formula; space group; system; theory; result
orthorhombic FeNiB; No. 46; +2.4% [010] uniaxial strain; WC; "electronic DOS in a window of about ±0.2 eV centered on the Fermi energy 0.797 states/eV per atom; spin polarization near EF -33.37 %; maximum local spin moment 1.849 Bohr magnetons"
rhombohedral Co2PF; No. 166; at 2 GPa; LDA; "electronic DOS in a window of about ±0.2 eV centered on the Fermi energy 0.680 states/eV per atom; mean Fermi velocity ⟨vF⟩ 2.739 10⁵ m/s"